DFT results

Formula & Symmetry & Case & Functional & ΔE$_f$ [eV] \\
\hline
Tl$_2$Ga$_2$SeTe$_3$ & No. 42 & neutral Se vacancy defect, 32-atom cell, chemical potentials of the pure elements & PET-MAD-S 1.6 (machine-learned potential) & 2.6 \\